DFT results

When a pair made of Sn at the Ga position and interstitial F in IGZO (InGaZnO₄) (P2/m) (Ga and Zn ordered in rows, charge +1, spin 1/2, about Cs symmetry, nucleus: In with 6 O at 2.16 to 2.26 Å, 5.15 Å from the atom with the most spin) is calculated with HSE (remark: the isotropic part lacks core polarization), the principal ¹¹⁵In hyperfine coupling constant of smallest magnitude is -8.28 MHz, the principal ¹¹⁵In hyperfine coupling constant of intermediate magnitude is -8.53 MHz and the ¹¹⁵In HFC tensor principal value of greatest magnitude is -8.60 MHz.

When a pair made of Ge at the In position and N at the O position in c-indium oxide (charge +1, spin 1/2, on the In site with 6 O at a mean 2.18 Å, about C1 symmetry, nucleus: In with 5 O at 2.10 to 2.26 Å and 1 N at 2.50 Å, 2.5 Å from the atom with the most spin) is calculated with HSE (remark: this charge is never the stable one; the isotropic part lacks core polarization), the principal ¹¹⁵In hyperfine coupling constant of smallest magnitude is -170 MHz, the principal ¹¹⁵In hyperfine coupling constant of intermediate magnitude is -207 MHz and the ¹¹⁵In HFC tensor principal value of greatest magnitude is -210 MHz.